* ZrLiCsF6 (P312), (11-20) facet, t_film = 8.2 Å: r²SCAN EA 2.41 eV
* CoRhF6 (R-3), (11-20) surface, 9.9 Å film: r²SCAN ⟨dNN⟩ 1.892 Å, film thickness (nucleus to nucleus) 10.35 Å, minimum atomic pair distance r_min 1.723 Å
* ZrHf4C2N3 (C2/m), (100) facet, t_film = 18.6 Å: r²SCAN work function 3.75 eV
* Ti2InN (P63/mmc), Hf substituting for Ti, 1 in 16: PET-OMat-S (machine-learned potential) substitution energy 0.18 eV
* SnGeSSe (Pmmn): PET-OMat-S (machine-learned potential) formation enthalpy -0.31 eV/atom
* Nb2TiN3 (P-6m2): PET-MAD-S 1.6 (machine-learned potential) arithmetic mean of the Voigt and Reuss shear moduli 189.3 GPa, E_VRH 450.1 GPa, elastic constant C11 506.2 GPa, elastic constant C12 145.5 GPa, elastic constant C13 66.34 GPa, elastic constant C33 597.7 GPa
* Sr3Zn2Al7 (C2/m): r²SCAN length of lattice vector a 10.01 Å, cell length b 5.781 Å, c 9.495 Å
* Ni2SiO4 (Fd-3m): r2SCAN0 calculated band-gap energy 6.38 eV
* Sn2BaCs2S4 (C2/m), (010) facet, t_film = 4.1 Å: HISS ionisation energy 4.48 eV
* Zr3TaTe8 (R-3m), neutral Zr vacancy, 24-atom cell, from the pure elements: r²SCAN (remark: doubtful: it includes the strain energy of another functional's geometry) E_form 4.66 eV
* Pt3SrP (C2/m), La dopant on a Sr site, 1 out of 6: r2SCAN+rVV10+SOC (remark: doubtful: the cells may differ in a second way, such as a distortion that only some of them made, so their differences needn't come from the stated change) electronic density of states near the Fermi level (within about 0.4 eV) 0.380 states/eV per atom
* GaIn4Ag3Ba2 (P-4m2), neutral missing Ba atom, 30-atom supercell, referenced to the pure elements: N12 (remark: doubtful: it includes the strain energy of another functional's geometry) E_form 3.05 eV
* BaPbHfZrO6 (Cm): GGA-PBEsol formation enthalpy -3.04 eV/atom
* In2Sb2Se3Te3 (C2/m), sheet, 2 layers: rVV10 (remark: doubtful: the cells may differ in a second way, such as a distortion that only some of them made, so their differences needn't come from the stated change) cleavage energy 0.34 J m⁻²
* Ga3In3P5As (Pm), Ge dopant on a Ga site (site 1 of 3), 1 out of 6: LDA (remark: doubtful: it includes the strain energy of another functional's geometry) substitution energy 1.23 eV
* calcium hafnate (R-3): r2SCAN+D3(BJ)-ATM volume 13.4 A^3/atom
* Cu2Pt3 (C2/m): LDA electronic density of states near the Fermi level (within about 0.4 eV) 0.799 states/eV per atom
* Sn2Pb2S2TeSe (C2/m): r²SCAN (remark: doubtful: the cells may differ in a second way, such as a distortion that only some of them made, so their differences needn't come from the stated change) volume 28.7 A^3/atom
* Pd5Ir (P-6m2): HSE06 electronic density of states near the Fermi level (within about 0.2 eV) 1.368 states/eV per atom
* CrAgSrSe3 (P2_1/m), Pb dopant on an Ag site, 1 out of 4: PBEsol+DMFT largest long-lived d-shell local moment in the paramagnetic state 4.073 Bohr magnetons, largest instantaneous d-electron local moment 4.176 Bohr magnetons
* cubic perovskite MoBaO3 (Pm-3m), Hf dopant on a Mo site, 1 out of 8: HSE06 electronic density of states near the Fermi level (within about 0.4 eV) 0.238 states/eV per atom
* Al4GaFe7 (P-3m1), (10-10) facet, t_film = 7.0 Å: GGA-PBEsol (remark: doubtful: the cells may differ in a second way, such as a distortion that only some of them made, so their differences needn't come from the stated change) magnetic moment per atom 1.21 μB/atom
* HfGa2MgO6 (R3): GGA-PBEsol formation enthalpy -2.57 eV/atom
* Ag3PSe4 (Pmn2_1), Pt dopant on an Ag site (site 2 of 2), 1 out of 12: GGA-PBEsol length of lattice vector a 7.795 Å, cell length b 7.270 Å, c 6.490 Å, average distance from the impurity site to the 6 nearest atoms 2.655 Å, ΔV/V (per-atom volumes) -1.276 %
* Sn2Ni2Cu3Ag (R-3m): BEEF-vdW calculated band-gap energy 0.00 eV
* SrHfP2 (R3m), (11-20) surface, 7.6 Å film: r2SCAN+SOC EA 3.05 eV
* Sn2ZrSe6 (P-3m1): RS-DDH calculated largest spacing between adjacent energy levels near the Fermi level 1.008 eV, calculated HOMO-LUMO energy gap ΔEHL 1.008 eV
* PbN3Br (Pnma), (010) surface, 4.2 Å film: r²SCAN EA 3.21 eV
* Ga7P3As2Sb2 (Cm), neutral missing P atom (site 3 of 3), 42-atom supercell, referenced to the pure elements: HSE06 (remark: doubtful: it includes the strain energy of another functional's geometry) E_form 3.89 eV
* SnTaSSe3 (P3m1), neutral Sn antisite on the Ta site, 24 atoms/cell: r2SCAN+rVV10 electronic density of states near the Fermi level (within about 0.4 eV) 0.213 states/eV per atom
* At2Br (C2), 2D sheet, 4-layer stack: r2SCAN+D3(BJ) harmonic mean of the directional hole effective masses 1.157 m_0
* HfGaAl2 (Fmmm): SevenNet-0 (machine-learned potential) volume 17.5 A^3/atom